Calculated properties

Ba2FeWO6 (Fm-3m), -1% biaxial strain in the (001) plane by PBEsol → density 7.769 g/cc, mean distance to the closest neighbouring atom 2.131 Å, min. O–1NN distance 1.939 Å, longest O–neighbour distance in the first coordination sphere 2.130 Å, out-of-plane strain normal to (001) 1.075 %
S₂Ta, atomically thin sheet, ε_biax = -1.5% in plane by PBEsol → mean distance to the closest neighbouring atom 2.449 Å, vertical distance between the top and bottom atoms 3.150 Å, min. S–1NN distance 2.449 Å, longest S–neighbour distance in the first coordination sphere 2.449 Å